DFT results

Within rev-vdW-DF2, adsorbed CH₃C(CH₂)OH on the Ru/Si-terminated (110) surface of CsCl-type RuSi is found to have a zero-point energy change on adsorption (ΔZPE) of 0.03 eV, a net charge of the adsorbed species by Bader analysis of 0.11 e, a change in work function due to adsorption of one adsorbate per 0.97 nm² of -0.80 eV and a highest harmonic vibrational frequency of the adsorbate of 3409 1/cm.

the gas-phase reaction Hf(MeCp)Br3 → Hf(MeCp)Br2 + Br was studied in PBE0-D3(BJ) (remark: not checked against measurements), where its bond dissociation energy at 298 K (as an enthalpy) equals 415.9 kJ mol⁻¹ and its reaction entropy at 298 K and 1 bar equals 146 J/(mol K).

Y on B's site in zinc-blende BP (space group F-43m) (with the pure elements as reservoirs) was studied in HSE06 (remark: a hybrid suits this metal reservoir poorly; not checked against measurements), where its defect formation energy E^f for a mid-gap Fermi level equals 5.13 eV, its most stable charge state with the Fermi level at midgap equals 0.00 e, its charge-state +1 formation energy (EF at the VB maximum) equals 4.29 eV and its charge-state 0 formation energy (EF at the VB maximum) equals 5.13 eV.

A surface Cu atom (bonded to 12 Cu; 2.0 Å below the surface's top heavy atom; one of 16 alike) of clean (111) surface of copper was studied in r²SCAN ΔSCF on r²SCAN+rVV10 geometries, where its Cu 2p3/2 core-level binding energy relative to EF (calibrated against one experimental peak) equals 932.77 eV, its Cu 2p3/2 BE shift from the substrate signal equals -0.03 eV, its initial-state term of ΔEB(Cu 2p3/2) relative to the substrate line equals -0.05 eV and its relaxation contribution to the Cu 2p3/2 chemical shift with respect to the substrate peak equals 0.02 eV.

polar orthorhombic (Pca21) HfO2 with Sr on 3.12% of the cation sites and compensating vacancies on 1.56% of the O sites ((111) film at +2% biaxial strain, one quasi-random Hf31SrO63 cell, uniform polarization reversal with oxygen crossing the cation planes, through Pbcm) was studied in r²SCAN+rVV10, where its mean anion displacement between the two polarization states, relative to the cations equals 0.739 Å and its path-averaged Z* per anion equals -2.04 e.

Migration of the Sn_La–V_La pair in A-La₂O₃ (path: the lowest for long-range travel within one plane, charge -2) was studied in PBEsol (remark: a rival form or path lies close; depends on the cell's size; not checked against measurements), where its volume of migration, defined as +∂Em/∂p equals 15.3 Å^3, its slope of migration energy vs. tensile biaxial strain in the (001) plane equals -60 meV/%, its smallest signed change in migration barrier per unit tensile strain over all orientations, uniaxial stress along [100] equals -70 meV/% and its maximum strain derivative of the migration barrier over orientations, uniaxial stress along [100] (tensile strain positive) equals 97 meV/%.

An O–O defect pair (Oᵢ–Oᵢ) in 4H-SiC (4H polytype, charge 0, Cs symmetry, local vibrational mode: the 2nd highest of 4) was studied in r²SCAN, where its squared amplitude of the normalized mass-weighted eigenvector on a C atom 1.39 Å from the defect O equals 0.43, its modal KE fraction on the defect O with the larger d_min(O–C) equals 0.30, its fraction of the mode's kinetic energy on the defect O atom that is closer to its nearest C equals 0.18 and its angle between the c axis and the displacement of the defect O atom farther from its nearest C equals 84 °.

Within r²SCAN-D4//ωB97X-D3(BJ), the vapor-phase oxidative addition (OA) step Ru(CH₂CHCHCH₂)(CO)₂ + SiH₂Cl₂ → RuH(CH₂CHCHCH₂)(SiHCl₂)(CO)₂ (remark: the same calculation in ωB97M-V missed its lab check on transition metals' reaction enthalpies; a species has a lower, rearranged form; the path may end in a higher isomer of the product) is found to have an enthalpy of reaction at 298 K of -112.9 kJ mol⁻¹.